When an O dangling bond (backed by two Hf) with added H near the interface of amorphous HfO2 on monolayer WS2 (1.2 Å into the amorphous HfO2 from interface 2) is calculated with HISS (remark: one site in one model; a lower structure may be missing; not checked against measurements), the passivation reaction energy (negative if exothermic) exchanging atoms with H2 molecules at a Fermi level at mid-gap of monolayer WS2 is -1.72 eV.
We ran r²SCAN on a Si vacancy with added H near the interface of HfO2/SiO2 on Si(001) (top interface SiO2/Si(001), no. 1, 3.0 Å on the Si side) (remark: one site in one model; a nearby site is lower; a lower state of another sort isn't counted; not checked against measurements) and found that its energy change on passivation, with atoms exchanged with H2 molecules and the Fermi level at the centre of the silicon band gap (negative if energy is released) is -0.99 eV.
We ran r²SCAN on a Ge dangling bond (backed by three O) with added H near the interface of GeO2 on Ge(001) (3.6 Å into the amorphous GeO2 from interface 2) (remark: one site in one model; a nearby site is lower; a lower state of another sort isn't counted; a lower structure may be missing; not checked against measurements) and found that its energy change on passivation, with atoms exchanged with H2 molecules and the Fermi level at the centre of the germanium band gap (negative if energy is released) is -1.20 eV.
We ran HSE06 on Cu_Ga-H complex near the a-HfO2/a-InGaZnO4 interface (distance from interface 1 into the amorphous InGaZnO4: 3.1 Å) (remark: one site in one model; not checked against measurements) and found that its reaction energy for defect passivation using H2 molecules as source or sink of atoms, Fermi level at the middle of the amorphous InGaZnO4 band gap (exothermic negative) is -2.75 eV.
When C on N's site with added H near the interface of Si3N4 on the polar faces of GaN (at a depth of 3.9 Å in GaN, measured from interface 1 between its Ga face (0001) and Si3N4) is calculated with HSE06 (remark: one site in one model; not checked against measurements), the E_pass (vs. H2 molecules, EF at GaN midgap, exothermic if negative) is -0.38 eV.
We ran HSE06 on V_Si + 3 H near the Si3N4/Si(001) interface (Si side of interface 1, d = 3.8 Å) (remark: one site in one model; the defect moves or rebonds away from this site; includes a wider rearrangement of the stack; the carrier is trapped on other atoms nearby; not checked against measurements) and found that its energy change on passivation, with atoms exchanged with H2 molecules and the Fermi level at the centre of the silicon band gap (negative if energy is released) is -1.90 eV.
When S on As's site with added H near the interface of Al2O3 on As-terminated In0.5Ga0.5As(001) (4.0 Å deep in In0.5Ga0.5As, interface 1, top As-terminated In0.5Ga0.5As(001)/Al2O3 interface) is calculated with HISS (remark: one site in one model; not checked against measurements), the E_pass (vs. H2 molecules, EF at In0.5Ga0.5As midgap, exothermic if negative) is 0.39 eV.
We ran r²SCAN on Al on Si's site with added H near the interface of SiO2 on the polar faces of 4H-SiC (0.6 Å into the 4H-SiC from interface 1, the Si face, (0001), of 4H-SiC against SiO2) (remark: one site in one model; its depth differs with its charge; not checked against measurements) and found that its passivation energy (negative if exothermic) relative to molecular H2, for EF at the 4H-SiC mid-gap is -0.09 eV.
When Al on Ga's site with added H near the interface of amorphous SiO2 on β-Ga2O3(-201) (2.5 Å into β-Ga2O3 from interface 1) is calculated with HISS (remark: one site in one model; not checked against measurements), the passivation reaction energy (negative if exothermic) exchanging atoms with H2 molecules (Fermi level at mid-gap of β-Ga2O3) is -1.34 eV.
We ran HSE06 on B on Si's site with added H near the interface of pseudomorphic Si0.75Ge0.25 on Si(001) (3.4 Å into the Si from interface 1) (remark: one site in one model; not checked against measurements) and found that its E_pass (vs. H2 molecules, EF at Si0.75Ge0.25 midgap, exothermic if negative) is 0.71 eV.
We ran r²SCAN on N_O-H complex near the a-HfO2/a-In2O3 interface (distance from interface 1 into the amorphous In2O3: 5.5 Å) (remark: one site in one model; includes a wider rearrangement of the stack; an unsure charge correction; the passivant doesn't stay bonded at the defect; not checked against measurements) and found that its reaction energy for defect passivation using H2 molecules as source or sink of atoms, Fermi level at the middle of the amorphous In2O3 band gap (exothermic negative) is -2.35 eV.
When an N vacancy with added H near the interface of pseudomorphic Al0.25Ga0.75N on GaN(0001) (1.0 Å into the Al0.25Ga0.75N from interface 1, the Ga face, (0001), of GaN against Al0.25Ga0.75N) is calculated with HSE06 (remark: one site in one model; the passivant doesn't stay bonded at the defect; not checked against measurements), the E_pass (vs. H2 molecules, EF at GaN midgap, exothermic if negative) is 0.14 eV.